Calculated properties

Within r2SCAN-D4/SMD//B3LYP-D4, the reaction of the silicon oxynitride model cluster Si(OSiH₃)₃-NHSiH₃ with HF and H₃O⁺ in water to break the Si–N bond (1 M pre-complexed etchant, +3 explicit H2O, associative route) (remark: this method missed its lab check; ωB97M-V's Si-N barriers are far below those from measured etch rates) is found to have a Gibbs energy barrier at 25 °C (largest rise from the reactants or any minimum reached first) of 40.0 kJ/mol and a log10 of the Eyring rate per bond in s⁻¹ (25 °C, 1 mol/L of preassociated etchant) of 5.8.

the aqueous cleavage of the Si-H bond of Si(SiH3)3-H (a cluster model of silicon) by two HF (explicit solvation by 3 extra waters, 1 molar etchant in preassociated form, direct channel, not via an adduct) was studied in PBE0-D3(BJ)/SMD//B3LYP-D4 (remark: this method missed its lab check), where its Gibbs energy barrier at 25 °C (largest rise from the reactants or any minimum reached first) equals 101.0 kJ/mol and its log10 of the Eyring rate per bond in s⁻¹ (25 °C, 1 mol/L of preassociated etchant) equals -4.9.

Ta–O scission by 2 HF(aq) in the TaO(OH)₂-OTaO(OH)₂ cluster representing Ta₂O₅ (3 extra explicit H2O, [preassociated etchant] = 1 M, via initial coordination of the entering group to the metal) was studied in PBE0-D3(BJ)/SMD//B3LYP-D4 (remark: this method missed its lab check; the metal has fewer neighbors than in many solids, so may react far more easily than its film; the metal may hold too few waters; ωB97M-V's barriers on metals are below measured ones; forms with a further bridge, which can be much lower, were left out), where its Gibbs energy barrier at 25 °C (largest rise from the reactants or any minimum reached first) equals 68.1 kJ/mol and its log10 of the Eyring rate per bond in s⁻¹ (25 °C, 1 mol/L of preassociated etchant) equals 0.9.

Si(SiH₃)(OH)₂-SiH₃ + H2O (F⁻-assisted aqueous Si–Si cleavage, Si cluster model) (3 additional explicit water molecules, 1 M etchant, associative mechanism) was studied in ωB97M-V/C-PCM//B3LYP-D4 (remark: this method missed its lab check), where its Gibbs energy barrier at 25 °C (largest rise from the reactants or any minimum reached first) equals 65.9 kJ/mol and its log10 of the Eyring rate per bond in s⁻¹ (25 °C, 1 mol/L of etchant) equals 1.2.

Si–Si hydrolysis of Si(SiH₃)(OH)₂-SiH₃ (silicon cluster model, aqueous, H₃PO₄-assisted) (direct mechanism with no adduct intermediate, 3 additional explicit waters, etchant concentration 1 mol/L) was studied in ωB97M-V/SMD//B3LYP-D4 (remark: this method missed its lab check), where its Gibbs energy barrier at 25 °C (largest rise from the reactants or any minimum reached first) equals 93.5 kJ/mol, its log10 of the Eyring rate per bond in s⁻¹ (25 °C, 1 mol/L of etchant) equals -3.6 and its log10 of the second-order Eyring rate constant per bond in L mol⁻¹ s⁻¹ (25 °C, dilute limit) equals -3.6.

the aqueous cleavage of the Si-H bond of SiH(SiH3)2-H (a cluster model of silicon) by acid hydrolysis with H3O⁺ (direct mechanism with no adduct intermediate, 3 additional explicit waters, etchant concentration 1 mol/L) was studied in PBE0-D3(BJ)/SMD//B3LYP-D4 (remark: this method missed its lab check; probably too high, as the hydronium must stay beside the bond), where its Gibbs energy barrier at 25 °C (largest rise from the reactants or any minimum reached first) equals 133.5 kJ/mol and its log10 of the Eyring rate per bond in s⁻¹ (25 °C, 1 mol/L of etchant) equals -10.6.

Si-O bond breaking by H2O in the water-solvated Si(OSiH₃)₃-OH cluster model of SiO₂ (+3 explicit H2O, pure H2O, associative) was studied in ωB97M-V/SMD//B3LYP-D4 (remark: this method missed its lab check), where its Gibbs energy barrier at 25 °C (largest rise from the reactants or any minimum reached first) equals 81.7 kJ/mol and its log10 of the Eyring rate per bond in s⁻¹ (25 °C, in pure water) equals -1.5.

the aqueous cleavage of the Ge-O bond of Ge(OH)F2-OGe(OH)3 (a cluster model of GeO2) by OH⁻ (3 further explicit waters, etchant at 1 mol/L, an alternative to the lowest path found, associative path) was studied in r2SCAN-D4/SMD//B3LYP-D4 (remark: this method missed its lab check), where its Gibbs energy barrier at 25 °C (largest rise from the reactants or any minimum reached first) equals 46.9 kJ/mol.

Within DLPNO-CCSD(T)/CBS//B3LYP-D4 plus ωB97M-V/SMD solvation, the aqueous cleavage of the Si-Si bond of SiH2(OH)-SiH3 (a cluster model of silicon) by F⁻ (3 further explicit waters, etchant at 1 mol/L, associative path) (remark: this method missed its lab check) is found to have a Gibbs energy barrier at 25 °C (largest rise from the reactants or any minimum reached first) of 58.2 kJ/mol and a log10 of the Eyring rate per bond in s⁻¹ (25 °C, 1 mol/L of etchant) of 2.6.

the aqueous cleavage of the Sb-O bond of Sb(OH)2-OSb(OH)2 (a cluster model of the native oxide of a III-V compound of Sb) by HCl (1 M pre-complexed etchant, +3 explicit H2O, associative route) was studied in PBE0-D3(BJ)/SMD//B3LYP-D4 (remark: this method missed its lab check), where its Gibbs energy barrier at 25 °C (largest rise from the reactants or any minimum reached first, even off the path) equals 22.1 kJ/mol and its log10 of the Eyring rate per bond in s⁻¹ (25 °C, 1 mol/L of preassociated etchant) equals 8.9.

rupture of the Si–O linkage of Si(OH)₃-OSiH₃ (a molecular model of SiO₂) on attack by HF together with HCl in water (1 M pre-complexed etchant, +3 explicit H2O, associative route) was studied in DLPNO-CCSD(T)/CBS//B3LYP-D4 plus ωB97M-V/SMD solvation (remark: this method missed its lab check), where its Gibbs energy barrier at 25 °C (largest rise from the reactants or any minimum reached first) equals 61.8 kJ/mol and its log10 of the Eyring rate per bond in s⁻¹ (25 °C, 1 mol/L of preassociated etchant) equals 2.0.

Si–C bond cleavage by aqueous OH⁻ in the low-k organosilicate cluster model SiF₃-CH₃ (4 additional explicit water molecules, 1 M etchant, associative pathway, not the lowest path found) was studied in ωB97M-V/SMD//B3LYP-D4 (remark: this method missed its lab check), where its Gibbs energy barrier at 25 °C (largest rise from the reactants or any minimum reached first) equals 137.2 kJ/mol.

Within LC-ωPBE-D3(BJ)/SMD//B3LYP-D4, the aqueous cleavage of the Si-O bond of Si(OH)2-O in the ring Si(OH)2O(Si(OH)2O)2 (a cluster model of strained SiO2) by F⁻ (3 additional explicit water molecules, 1 M etchant, associative mechanism) (remark: this method missed its lab check) is found to have a Gibbs energy barrier at 25 °C (largest rise from the reactants or any minimum reached first) of 59.9 kJ/mol and a log10 of the Eyring rate per bond in s⁻¹ (25 °C, 1 mol/L of etchant) of 2.3.

Within ωB97M-V/C-PCM//B3LYP-D4, the aqueous cleavage of the Si-O bond of Si(C3H7)(OH)2-OSiH3 (a cluster model of a low-k film or a silane's monolayer) by F⁻ (3 additional explicit water molecules, 1 M etchant, associative mechanism) (remark: this method missed its lab check) is found to have a Gibbs energy barrier at 25 °C (largest rise from the reactants or any minimum reached first) of 62.8 kJ/mol and a log10 of the Eyring rate per bond in s⁻¹ (25 °C, 1 mol/L of etchant) of 1.8.

aqueous Si-H hydrolysis of the SiGeSn model cluster Si(SiH₃)(SnH₃)(OH)-H by H2O (in pure water, 3 extra waters treated explicitly, associative pathway other than the most favorable one found) was studied in r2SCAN-D4/SMD//B3LYP-D4 (remark: this method missed its lab check; a structure keeps a stray imaginary mode), where its Gibbs energy barrier at 25 °C (largest rise from the reactants or any minimum reached first) equals 89.7 kJ/mol.

the aqueous cleavage of the Si-Si bond of Si(SiH3)F2-SiH3 (a cluster model of silicon) by HF2⁻ with NH4⁺ (3 further explicit waters, etchant at 1 mol/L, its parts already together, associative path) was studied in PBE0-D3(BJ)/SMD//B3LYP-D4 (remark: this method missed its lab check; rough, as its top isn't a saddle; B3LYP-D4 and ωB97M-V disagree, so the saddle may be misplaced), where its Gibbs energy barrier at 25 °C (largest rise from the reactants or any minimum reached first) equals 70.8 kJ/mol and its log10 of the Eyring rate per bond in s⁻¹ (25 °C, 1 mol/L of preassociated etchant) equals 0.4.

Within LC-ωPBE-D3(BJ)/SMD//B3LYP-D4, Si-Si bond cleavage in Si(SiH₃)F₂-SiH₃ (a cluster model of silicon) by HF₂⁻ in aqueous solution (3 additional explicit water molecules, 1 M etchant, associative pathway, not the lowest path found) (remark: this method missed its lab check; the vibrations don't confirm a saddle) is found to have a Gibbs energy barrier at 25 °C (largest rise from the reactants or any minimum reached first) of 79.5 kJ/mol.

Within ωB97M-V/SMD//B3LYP-D4, the aqueous cleavage of the Si-N bond of Si(NH2)3-NHCH3 (a cluster model of SiCN) by OH⁻ (3 further explicit waters, etchant at 1 mol/L, associative path) (remark: this method missed its lab check; ωB97M-V's Si-N barriers are far below those from measured etch rates) is found to have a Gibbs energy barrier at 25 °C (largest rise from the reactants or any minimum reached first) of 75.2 kJ/mol, a log10 of the Eyring rate per bond in s⁻¹ (25 °C, 1 mol/L of etchant) of -0.4 and a log10 of the second-order Eyring rate constant per bond in L mol⁻¹ s⁻¹ (25 °C, dilute limit) of -0.4.

the aqueous cleavage of the Si-O bond of Si(OSiH3)2F-OSiH3 (a cluster model of SiO2) by water (helped by HF) (3 further explicit waters, etchant at 1 mol/L, associative path) was studied in PBE0-D3(BJ)/SMD//B3LYP-D4 (remark: this method missed its lab check), where its Gibbs energy barrier at 25 °C (largest rise from the reactants or any minimum reached first) equals 70.0 kJ/mol and its log10 of the Eyring rate per bond in s⁻¹ (25 °C, 1 mol/L of etchant) equals 0.5.

Within LC-ωPBE-D3(BJ)/SMD//B3LYP-D4, Ge–O bond cleavage in GeCl₂(OH)-OGeH₃ (a cluster model of GeO₂) by HF₂⁻ in aqueous solution (3 additional explicit water molecules, 1 M etchant, associative pathway, not the lowest path found) (remark: this method missed its lab check) is found to have a Gibbs energy barrier at 25 °C (largest rise from the reactants or any minimum reached first) of 41.2 kJ/mol.

the cleavage of the Si–N bond of the silicon nitride cluster model Si(OH)₃-NHSiH₃ by H₃PO₄ in aqueous solution (3 additional explicit water molecules, 1 M etchant, associative mechanism) was studied in LC-ωPBE-D3(BJ)/SMD//B3LYP-D4 (remark: this method missed its lab check; ωB97M-V's Si-N barriers are far below those from measured etch rates), where its Gibbs energy barrier at 25 °C (largest rise from the reactants or any minimum reached first) equals 43.8 kJ/mol and its log10 of the Eyring rate per bond in s⁻¹ (25 °C, 1 mol/L of etchant) equals 5.1.

Within PBE0-D3(BJ)/SMD//B3LYP-D4, the aqueous cleavage of the Y-O bond of YCl2(H2O)-OY(OH)2(H2O) (a cluster model of Y2O3) by F⁻ (3 further explicit waters, etchant at 1 mol/L, an alternative to the lowest path found, a path on which the metal first binds the new group) (remark: this method missed its lab check; the metal has fewer neighbors than in many solids, so may react far more easily than its film; the metal may hold too few waters; ωB97M-V's barriers on metals are below measured ones; forms with a further bridge, which can be much lower, were left out) is found to have a Gibbs energy barrier at 25 °C (largest rise from the reactants or any minimum reached first) of 43.2 kJ/mol.

Within ωB97M-V/C-PCM//B3LYP-D4, the aqueous oxidation of the Si-H bond of SiH(SiH3)2-H (a cluster model of silicon) by H2O2 with H3O⁺ (3 further explicit waters, etchant at 1 mol/L, its parts already together, one-step oxidation) (remark: this method missed its lab check; probably too high, as this functional overestimates saddles with a long O-O bond) is found to have a Gibbs energy barrier at 25 °C (largest rise from the reactants or any minimum reached first) of 140.4 kJ/mol and a log10 of the Eyring rate per bond in s⁻¹ (25 °C, 1 mol/L of preassociated etchant) of -11.8.

the aqueous cleavage of the In-N bond of [In(OH)3-NH2]⁻ (a cluster model of InN in an alkali) by H2O2 (keeping its O-O bond) (3 added explicit waters, c(etchant) = 1 mol/L, via initial addition of the new group to the metal) was studied in PBE0-D3(BJ)/SMD//B3LYP-D4 (remark: this method missed its lab check; the metal has fewer neighbors than in many solids, so may react far more easily than its film; the metal may hold too few waters; ωB97M-V's barriers on metals are below measured ones), where its Gibbs energy barrier at 25 °C (largest rise from the reactants or any minimum reached first) equals 34.0 kJ/mol and its log10 of the Eyring rate per bond in s⁻¹ (25 °C, 1 mol/L of etchant) equals 6.8.

the Si(OH)₃-SiH₃ + HO₂⁻ reaction in water (Si–Si bond oxidation, silicon cluster model) (microsolvated by 4 additional H2O, c(etchant) = 1 mol/L, oxidation in multiple steps) was studied in PBE0-D3(BJ)/SMD//B3LYP-D4 (remark: this method missed its lab check), where its Gibbs energy barrier at 25 °C (largest rise from the reactants or any minimum reached first) equals 47.1 kJ/mol and its log10 of the Eyring rate per bond in s⁻¹ (25 °C, 1 mol/L of etchant) equals 4.5.

Within DLPNO-CCSD(T)/CBS//B3LYP-D4 plus ωB97M-V/SMD solvation, the rupture of the Si–N linkage of SiF₃–NH₂ (a molecular model of silicon nitride) by HF and H₃O⁺ acting together in water (reactants plus 3 explicit H2O, preformed etchant complex conc. 1 M, associative mechanism, alt. to lowest path found) (remark: this method missed its lab check; ωB97M-V's Si-N barriers are far below those from measured etch rates) is found to have a Gibbs energy barrier at 25 °C (largest rise from the reactants or any minimum reached first) of 64.7 kJ/mol.

the cleavage of the Si–Ge bond by aqueous F⁻ in the Si(GeH₃)F₂-GeH₃ cluster model of SiGe (3 additional explicit water molecules, 1 M etchant, associative pathway, not the lowest path found) was studied in ωB97M-V/SMD//B3LYP-D4 (remark: this method missed its lab check; rough, as a constrained structure stands in for a saddle; ωB97M-V's barriers for Ge and SiGe are far above those from measured etch rates), where its Gibbs energy barrier at 25 °C (largest rise from the reactants or any minimum reached first) equals 40.1 kJ/mol.

Within r2SCAN-D4/SMD//B3LYP-D4, aqueous-phase scission of the gallium–phosphorus bond in GaCl₂(H₂O)-PH₂ (a molecular model for GaP) by HCl (3 extra explicit H2O, [preassociated etchant] = 1 M, via initial coordination of the entering group to the metal) (remark: this method missed its lab check; the metal has fewer neighbors than in many solids, so may react far more easily than its film; the metal may hold too few waters; ωB97M-V's barriers on metals are below measured ones) is found to have a Gibbs energy barrier at 25 °C (largest rise from the reactants or any minimum reached first) of 22.1 kJ/mol and a log10 of the Eyring rate per bond in s⁻¹ (25 °C, 1 mol/L of preassociated etchant) of 8.9.

Within ωB97M-V/C-PCM//B3LYP-D4, Si-Ge bond breaking by H2O in the water-solvated Si(GeH₃)(OH)₂-GeH₃ cluster model of SiGe (3 additional explicit water molecules, pure water, direct pathway without an adduct, not the lowest path found) (remark: this method missed its lab check; ωB97M-V's barriers for Ge and SiGe are far above those from measured etch rates) is found to have a Gibbs energy barrier at 25 °C (largest rise from the reactants or any minimum reached first) of 86.7 kJ/mol.

Within PBE0-D3(BJ)/SMD//B3LYP-D4, the aqueous cleavage of the Si-Si bond of SiH(SiH3)2-SiH3 (a cluster model of silicon) by water (3 further explicit waters, in pure water, direct path with no adduct) (remark: this method missed its lab check) is found to have a Gibbs energy barrier at 25 °C (largest rise from the reactants or any minimum reached first) of 137.1 kJ/mol and a log10 of the Eyring rate per bond in s⁻¹ (25 °C, in pure water) of -11.2.

Within r2SCAN-D4/SMD//B3LYP-D4, the aqueous cleavage of the Si-O bond of Si(OSiH3)2(CH3)-OSiH3 (a cluster model of a low-k organosilicate) by H2O2 (keeping its O-O bond) (3 further explicit waters, etchant at 1 mol/L, associative path) (remark: this method missed its lab check) is found to have a Gibbs energy barrier at 25 °C (largest rise from the reactants or any minimum reached first) of 96.6 kJ/mol and a log10 of the Eyring rate per bond in s⁻¹ (25 °C, 1 mol/L of etchant) of -4.1.

the aqueous cleavage of the Si-Si bond of SiH2-SiH2 in the ring SiH2(SiH2)5 (a cluster model of amorphous silicon) by water (3 additional explicit water molecules, pure water, direct pathway without an adduct, not the lowest path found) was studied in LC-ωPBE-D3(BJ)/SMD//B3LYP-D4 (remark: this method missed its lab check; rough, as a constrained structure stands in for a saddle), where its Gibbs energy barrier at 25 °C (largest rise from the reactants or any minimum reached first) equals 147.2 kJ/mol.